Within DFT-PBEsol, the point defect Cd_Al (site 1 of 4) in CuAl7 (C2/m, No. 12) (substituted fraction x = 1/21) is found to have a lattice constant a of 12.05 Å, a lattice constant b of 2.844 Å, a lattice constant c of 9.330 Å, a mean distance from the doped site to its 12 nearest neighbours of 2.855 Å and a change in volume per atom of 1.622 %.

Within DFT-PBEsol, FeCoNi (P3m1, No. 156) is found to have a lattice constant a of 2.461 Å, a lattice constant c of 6.100 Å, a density of 9.006 g/cm³, a mean distance to the nearest neighbour of 2.461 Å and a shortest distance between two atoms of 2.461 Å.

Within DFT-r2SCAN, Ta3V3B4 (P2/m) is found to have a lattice constant a of 5.941 Å, a lattice constant b of 3.173 Å, a lattice constant c of 5.982 Å and a β of the conventional cell of 90.26 °.

Within DFT-PBEsol, ZrSiTe (P4/nmm) is found to have a lattice constant a of 3.720 Å, a lattice constant c of 8.925 Å, a density of 6.639 g/cm³, a mean distance to the nearest neighbour of 2.778 Å and a shortest distance between two atoms of 2.630 Å. As measured, it has a = 3.69, c = 9.56 Å (PbFCl type, X-ray diffraction) and a density of 6.309 g/cm³ (tetragonal, X-ray density from lattice parameters).

Within DFT-PBEsol, Zn substituting for Al (site 3 of 4) in GaAl2N3 (P3m1) (1 in 16) is found to have a lattice constant a of 3.136 Å, a lattice constant c of 15.26 Å, a mean distance from the doped site to its 4 nearest neighbours of 2.005 Å and a change in volume per atom of 0.597 %.

LuSi2TaO8 (I-4m2, No. 119) was studied in DFT-PBE, where its lattice constant a equals 6.629 Å, its lattice constant c equals 5.961 Å, its density equals 6.847 g/cm³, its mean distance to the nearest neighbour equals 1.719 Å and its mean distance from Ta to its 8 nearest neighbours equals 2.136 Å.

Within PBE+D3(BJ), TaSnS2Se2 (Pm, No. 6) is found to have a lattice constant a of 5.809 Å, a lattice constant b of 3.577 Å, a lattice constant c of 6.630 Å, a density of 6.290 g/cm³, a mean distance to the nearest neighbour of 2.532 Å and a β of the conventional cell of 91.39 °.

Within DFT-PBEsol, palladium monoselenide (P63/mmc, No. 194) is found to have a lattice constant a of 3.826 Å, a lattice constant c of 5.641 Å, a density of 8.610 g/cm³, a mean distance to the nearest neighbour of 2.621 Å and a shortest distance between two atoms of 2.621 Å. When PdSe (P42/m) is measured, the density is 7.8 g/cm³.

Within DFT-PBE, Zr3NbC4 (R-3m) is found to have a lattice constant a of 3.286 Å, a lattice constant c of 32.25 Å, a density of 6.849 g/cm³, a mean distance to the nearest neighbour of 2.312 Å and a shortest distance between two atoms of 2.275 Å.

Within DFT-PBEsol, ScZnAlO4 (R3m, No. 160) is found to have a lattice constant a of 3.218 Å and a lattice constant c of 25.27 Å.

ordered AlP0.75As0.25 (R3m, No. 160) was studied in DFT-PBE, where its lattice constant a equals 3.933 Å and its lattice constant c equals 38.52 Å.

ordered Mg0.75Zn0.25O (Pmmm, No. 47) was studied in DFT-PBEsol, where its lattice constant a equals 2.993 Å, its lattice constant b equals 4.224 Å and its lattice constant c equals 5.973 Å.